Compound & Case & Method & Remark & Mean nearest-neighbor distance of V [Å] & Displacement of V from the lattice site [Å] & Magnetic moment per dopant [μB] & Mean nearest-neighbor distance of the replaced atom in the undoped host [Å] \\
\hline
SiGe (F-43m) with V on 3.12% of the Ge sites (7.3×10²⁰ cm⁻³) & ordered alloy, periodic array of neutral dopants, at the undoped r2SCAN lattice, site symmetry -43m & r2SCAN & not checked against measurements & 2.436 & 0.00 & 2.19 & 2.402 \\